DFT results

RPBE//PBE0-D3(BJ) gives the gas-phase reaction HCl → Cl + H (remark: not checked against measurements) a 298 K enthalpy of reaction of 415.2 kJ/mol.
optB88-vdW//PBE0-D3(BJ) gives the gas-phase reaction CH3N(CH3)CH2CHCH2 → N(CH3)2 + CH2CHCH2 (remark: not checked against measurements) a 298 K enthalpy of reaction of 245.2 kJ/mol.
ωB97M-V//ωB97X-D3(BJ) predicts that the gas-phase protolysis SiH3N(CH3)2 + HCOOH → SiH2(N(CH3)2)(OCHO) + H2 has a H(products) − H(reactants) at 298 K of -101.3 kJ/mol, a reaction Gibbs energy Δ_rG at 100 °C and 1 bar of -81.7 kJ/mol, a reaction Gibbs energy Δ_rG at 200 °C and 1 bar of -76.5 kJ/mol, a reaction Gibbs energy Δ_rG at 300 °C and 1 bar of -71.6 kJ/mol and a reaction Gibbs energy Δ_rG at 400 °C and 1 bar of -67.0 kJ/mol.
PBE0-D3(BJ)//ωB97X-D3(BJ) predicts that the gas-phase ligand-exchange reaction ZnCl2 + Al(C2H5)3 → Zn(C2H5)Cl + Al(C2H5)2Cl (remark: not checked against measurements) has a H(products) − H(reactants) at 298 K of -50.0 kJ/mol.
PBE0-D3(BJ)//ωB97X-D3(BJ) gives the gas-phase addition RuO4 + H2 → RuH(O)3(OH) (remark: not checked against measurements; a species has a lower, rearranged form) a H(products) − H(reactants) at 298 K of 42.3 kJ/mol.
PW6B95-D3(BJ)//ωB97X-D3(BJ) gives the formation of CuH2I from CuI and H2 by gas-phase oxidative addition (remark: the same calculation in ωB97M-V missed its lab check on transition metals' reaction enthalpies; a species has a lower, rearranged form; the path may end in a higher isomer of the product; a species is a high-lying triplet, not what would really form) a H(products) − H(reactants) at 298 K of 245.4 kJ/mol.
ωB97M-V//PBE0-D3(BJ) predicts that the gas-phase reaction Mo((CH3)3CN)2Cl2 → Mo((CH3)3CN)2Cl + Cl (remark: not checked against measurements) has a 298 K enthalpy of reaction of 400.8 kJ/mol.
ωB97M-V//PBE0-D3(BJ) predicts that the gas-phase reaction Si(CH3)3(OC(CF3)(CHC(CF3)(O))) → Si(CH2)(CH3)(OC(CF3)(CHC(CF3)(O))) + CH4 (remark: not checked against measurements; spin-contaminated) has a 298 K enthalpy of reaction of 137.0 kJ/mol.
CCSD(T)//PBE0-D3(BJ) gives the gas-phase reaction CoF2 → CoF + F (remark: the program warned about an electronic state; a large T1 diagnostic) a 298 K enthalpy of reaction of 533.8 kJ/mol.
CCSD(T)//ωB97X-D3(BJ) gives the gas-phase ligand-exchange reaction B(CH3)3 + AlCl3 → BCl(CH3)2 + Al(CH3)Cl2 (remark: not checked against measurements) a H(products) − H(reactants) at 298 K of 43.3 kJ/mol.
CCSD(T)//PBE0-D3(BJ) gives the gas-phase reaction SiH2(NEt2)2 + HF → SiHF(NEt2)2 + H2 a molar enthalpy of reaction, Δ_rH_m, at 298 K of -150.7 kJ/mol.
PBE0-D3(BJ)//ωB97X-D3(BJ) gives the gas-phase oxidative addition Ir(EtCp) + CH3OH → IrH(CH3O)(EtCp) (remark: the same calculation in ωB97M-V missed its lab check on transition metals' reaction enthalpies; strong spin-orbit coupling is left out) a H(products) − H(reactants) at 298 K of -271.7 kJ/mol.
optB88-vdW//PBE0-D3(BJ) predicts that the gas-phase reaction Zn(N(CH3)2)(C2H5) → Zn(N(CH3)2) + C2H5 (remark: not checked against measurements) has a 298 K enthalpy of reaction of 262.9 kJ/mol.
PBE0-D3(BJ) gives the gas-phase reaction MoCp2H2 → MoCp2 + H2 (remark: not checked against measurements) a molar enthalpy of reaction, Δ_rH_m, at 298 K of 111.7 kJ/mol and an entropy of reaction at 298 K and 1 bar of 155 J/(mol K).
rev-vdW-DF2//PBE0-D3(BJ) gives the gas-phase reaction CH3CH(CH3)NCHCH3 → CH3CHCH2 + CH3CHNH (remark: not checked against measurements) a 298 K enthalpy of reaction of 91.0 kJ/mol.
optB88-vdW//PBE0-D3(BJ) predicts that the gas-phase reaction SiH3F → SiH2F + H (remark: not checked against measurements) has a 298 K enthalpy of reaction of 381.0 kJ/mol.